1. amorphous InGaZnO4 (cooled at 270 K/ps), O atom (neighbours Ga at 1.84 Å (which has 3 O), Ga at 1.89 Å (4 O), In at 2.19 Å (5 O); 2.79 Å from the defect) at an O vacancy (charge +1; the missing O was bonded to 1 In, 1 Ga and 2 Zn; nearest metals Ga at 1.8 Å, In at 2.1 Å, Zn at 2.3 Å, Zn at 2.5 Å and In at 3.6 Å): LAK on r2SCAN geometries (remark: a learned potential made the glass; this form is never the stable one in HSE06) site-projected s spin magnetisation (PAW sphere) 0.007 electrons, α minus β p-electron population in the atom's PAW sphere 0.048 electrons
2. amorphous oxide with a metal composition of In:Ga:Zn = 4:2:3, O atom (neighbours In at 2.07 Å (which has 4 O), In at 2.08 Å (5 O), In at 2.10 Å (6 O); 3.32 Å from the defect) at an O vacancy (charge +1; the missing O was bonded to 3 In; nearest metals In at 2.1 Å, In at 2.1 Å, In at 2.5 Å, Zn at 2.9 Å and In at 3.3 Å): HSE06 on r2SCAN geometries (remark: a learned potential made the glass; it may ionize in a larger cell; this form is never the stable one in HSE06) site-projected s spin magnetisation (PAW sphere) 0.008 electrons, α minus β p-electron population in the atom's PAW sphere 0.049 electrons
3. amorphous oxide with a metal composition of In:Ga:Zn = 2:1:2, In atom (neighbours O at 2.06, 2.09, 2.12, 2.17 and 2.29 Å; nearest metal In at 3.00 Å; 2.29 Å from the defect) at an O vacancy (charge +1; the missing O was bonded to 2 In and 2 Zn; nearest metals In at 2.3 Å, In at 2.3 Å, Zn at 2.7 Å, Zn at 3.1 Å and In at 3.7 Å): LAK on r2SCAN geometries (remark: a learned potential made the glass; it may ionize in a larger cell; this form is never the stable one in HSE06) site-projected s spin magnetisation (PAW sphere) 0.007 electrons, α minus β p-electron population in the atom's PAW sphere 0.001 electrons, d-orbital spin population in the atom's PAW sphere 0.002 electrons
4. Ga-Zn-O in the amorphous phase (Ga:Zn at. ratio 1:2), H atom (neighbours Zn at 1.74 Å (which has 4 O), Zn at 1.83 Å (4 O), Zn at 1.87 Å (4 O); nearest O at 2.28 and 2.35 Å) at interstitial H (charge 0; as H on metal; nearest metals Zn at 1.7 Å, Zn at 1.8 Å, Zn at 1.9 Å, Zn at 2.8 Å and Zn at 3.5 Å): r2SCAN (remark: a learned potential made the glass; the structure isn't a minimum in HSE06; this form is never the stable one in HSE06) site-projected s spin magnetisation (PAW sphere) 0.148 electrons
5. amorphous oxide with a metal composition of In:Ga:Zn = 1:3:2, Ga atom (neighbours O at 1.77, 1.80 and 1.88 Å; nearest metal Ga at 2.87 Å; 1.7 Å from the defect) at an O vacancy (charge +1; the missing O was bonded to 3 Ga; nearest metals Ga at 1.7 Å, Ga at 1.9 Å, Ga at 2.2 Å, Ga at 3.4 Å and Ga at 3.5 Å): HSE06 on r2SCAN geometries (remark: a learned potential made the glass; this form is never the stable one in HSE06) site-projected s spin magnetisation (PAW sphere) 0.022 electrons, α minus β p-electron population in the atom's PAW sphere 0.051 electrons, d-orbital spin population in the atom's PAW sphere 0.016 electrons
6. amorphous oxide with a metal composition of In:Ga:Zn = 1:1:2, Ga atom (neighbours O at 1.80, 1.81, 1.84 and 1.93 Å; nearest metal Zn at 3.07 Å; 4.36 Å from the defect) at an O vacancy (charge +1; the missing O was bonded to 2 Ga and 1 Zn; nearest metals Ga at 1.7 Å, Ga at 2.2 Å, Ga at 3.1 Å, Zn at 3.3 Å and Zn at 3.4 Å): r2SCAN (remark: a learned potential made the glass; this form is never the stable one in HSE06) site-projected s spin magnetisation (PAW sphere) 0.005 electrons, α minus β p-electron population in the atom's PAW sphere 0.005 electrons, d-orbital spin population in the atom's PAW sphere 0.002 electrons
7. Ga-Zn-O in the amorphous phase (Ga:Zn at. ratio 5:1), O atom (neighbours Ga at 1.89 Å (which has 4 O), Ga at 1.90 Å (4 O), Ga at 2.10 Å (4 O); 3.03 Å from the defect) at an O vacancy (charge +1; the missing O was bonded to 3 Ga; nearest metals Ga at 1.5 Å, Ga at 1.9 Å, Ga at 2.2 Å, Ga at 3.2 Å and Ga at 3.6 Å): HSE06 on r2SCAN geometries (remark: a learned potential made the glass; this form is never the stable one in HSE06) site-projected s spin magnetisation (PAW sphere) 0.009 electrons, α minus β p-electron population in the atom's PAW sphere 0.057 electrons
8. amorphous oxide with a metal composition of In:Ga:Zn = 1:3:6, Ga atom (neighbours O at 1.79, 1.82, 1.86 and 1.89 Å; nearest metal Zn at 2.78 Å; 2.76 Å from the defect) at interstitial H (charge 0; as H on metal; nearest metals Zn at 1.8 Å, Ga at 2.8 Å, Zn at 2.9 Å, Zn at 3.0 Å and Zn at 3.2 Å): r2SCAN (remark: a learned potential made the glass; the structure isn't a minimum in HSE06; this form is never the stable one in HSE06) site-projected s spin magnetisation (PAW sphere) -0.001 electrons, α minus β p-electron population in the atom's PAW sphere -0.002 electrons, d-orbital spin population in the atom's PAW sphere -0.001 electrons